{"formula": "CuIrS₃", "sg": "No. 36", "xc": "r²SCAN", "formation energy [eV atom⁻¹]": -0.47}
{"formula": "EuRu2P2", "sg": "I4/mmm", "xc": "PBE", "shear modulus [GPa]": 58.6, "modulus of elasticity [GPa]": 140}
{"formula": "Mg2In5Bi", "sg": "P4/mmm", "xc": "PBE", "formation energy [eV atom⁻¹]": -0.03}
{"formula": "LiNbO₆Sc₂", "sg": "No. 146", "xc": "r²SCAN", "computed bandgap [eV]": 4.48}
{"formula": "OsP₂Ti", "sg": "No. 11", "xc": "HSE06", "computed bandgap [eV]": 0.00}
{"formula": "TlCuThTe3", "sg": "Cmcm", "xc": "HSE06", "computed direct gap Eg^dir [eV]": 1.71}
{"formula": "Ge₄Y₃", "sg": "No. 63", "case": "spin polarization neglected", "xc": "PBE", "mass per unit volume [g/cc]": 5.91, "crystal binding energy relative to isolated atoms [eV atom⁻¹]": 4.74, "N(EF) [per eV per atom]": 0.33}
{"formula": "MnO₃Tc", "sg": "No. 148", "xc": "r2SCAN+U+rVV10", "mean atomic volume [Å^3/atom]": 11.2}
{"formula": "GdN₅YZr₃", "sg": "No. 160", "xc": "r²SCAN", "shear modulus [GPa]": 153, "modulus of elasticity [GPa]": 373}
{"formula": "GdHSe", "sg": "No. 187", "xc": "r²SCAN", "formation energy [eV atom⁻¹]": -1.64}
{"formula": "Al₂Co₄O₉", "sg": "No. 165", "xc": "r2SCAN+U", "shear modulus [GPa]": 168, "modulus of elasticity [GPa]": 416}
{"formula": "lithium platinate", "sg": "No. 12", "xc": "r2SCAN+rVV10", "mass per unit volume [g/cc]": 7.77, "decomposition energy (negative if stable) [meV atom⁻¹]": -82, "crystal binding energy relative to isolated atoms [eV atom⁻¹]": 4.51}
{"formula": "CrF₆K₂Mg", "sg": "No. 123", "xc": "PBE+U", "max. atomic moment [Bohr magnetons]": 3.14, "saturation magnetisation μ_0M_s [T]": 0.00, "magnetic energy difference ΔE = E_other − EFM (lowest-energy other order) [meV per magnetic atom]": -8}
{"formula": "lead tellurite", "sg": "No. 76", "xc": "PBE", "formation energy [eV atom⁻¹]": -1.10}
{"formula": "B₈La", "sg": "No. 166", "xc": "PBE", "total magnetic moment per atom [μ_B/atom]": 0.00}
{"formula": "BiSbTe₃", "sg": "No. 160", "xc": "r2SCAN+D3", "mean atomic volume [Å^3/atom]": 33.9}
{"formula": "ordered LiGa₀.₄Al₀.₆O₂", "sg": "No. 160", "xc": "HSE06", "computed direct gap Eg^dir [eV]": 6.29}
{"formula": "BaBiCl₆K", "sg": "No. 7", "xc": "HSE06", "computed bandgap [eV]": 4.63}
{"formula": "La₃Lu₄O₁₂Y", "sg": "No. 6", "xc": "DD-r2SCANH with spin-orbit coupling", "lowest direct band-to-band transition energy minus band gap in DD-r2SCANH [eV]": 0.00}
{"formula": "NH4I3", "sg": "R3m", "xc": "r2SCAN+D4", "formation energy [eV atom⁻¹]": -0.35, "experiment": "NH4I3 (orthorhombic, Pnma): formation enthalpy -216 kJ/mol, or -0.28 eV/atom"}
{"formula": "I₃Lu₂N₂Y", "sg": "No. 12", "xc": "r2SCAN+rVV10", "formation energy [eV atom⁻¹]": -1.70}
{"formula": "PbHfF6", "sg": "R-3", "xc": "r²SCAN", "formation energy [eV atom⁻¹]": -3.47}
{"formula": "lead diiodide", "sg": "No. 136", "xc": "r2SCAN+rVV10", "formation energy [eV atom⁻¹]": -0.68, "experiment": "PbI2 (P-3m1): formation enthalpy -0.6038 eV/atom (298 K)"}
{"formula": "Ca5Mn4O10", "sg": "C2", "xc": "r2SCAN+U", "mean atomic volume [Å^3/atom]": 12.9}
{"formula": "BaMn2ThO6", "sg": "P4/mmm", "xc": "r²SCAN", "max. atomic moment [Bohr magnetons]": 3.35, "saturation magnetisation μ_0M_s [T]": 0.77, "abs((N_↑ − N_↓)/(N_↑ + N_↓)) at EF [%]": 100, "magnetic energy difference ΔE = E_other − EFM (lowest-energy other order) [meV per magnetic atom]": 8}
{"formula": "MgNi₄O₅", "sg": "No. 166", "xc": "r2SCAN+U", "max. atomic moment [Bohr magnetons]": 1.68, "saturation magnetisation μ_0M_s [T]": 0.00, "magnetic energy difference ΔE = E_other − EFM (lowest-energy other order) [meV per magnetic atom]": -83}
{"formula": "Ba₂Ge", "sg": "No. 62", "xc": "HSE06", "computed bandgap [eV]": 0.34}
{"formula": "Sr3Cr2O5", "sg": "Immm", "xc": "r²SCAN", "formation energy [eV atom⁻¹]": -2.62}
{"formula": "Br₆Cs₂NaTe", "sg": "No. 139", "xc": "r2SCAN+rVV10", "total magnetic moment per atom [μ_B/atom]": 0.00}
{"formula": "B₂FeNi₃", "sg": "No. 42", "xc": "r²SCAN", "mean atomic volume [Å^3/atom]": 8.7}
{"formula": "CrAlSi", "sg": "P4/nmm", "xc": "r²SCAN", "total magnetic moment per atom [μ_B/atom]": 0.00}
{"formula": "Cl₆CrRb₂V", "sg": "No. 87", "xc": "r2SCAN+U+rVV10", "mass per unit volume [g/cc]": 3.27, "decomposition energy (negative if stable) [meV atom⁻¹]": 26}